First-principles data

compound	system	method	remark	(+1/−1) level relative to the valence band maximum [eV]	pressure coefficient of ε(+1/-1) − E_V [meV/GPa]	pressure coefficient of the (+1/-1) transition level relative to the conduction band, as depth below the CBM [meV/GPa]
baddeleyite-type HfO2	tin–copper defect pair (Sn_Hf–Cu_i), global-minimum configuration found for each charge state	r2SCAN	not checked against measurements	3.40	39	-34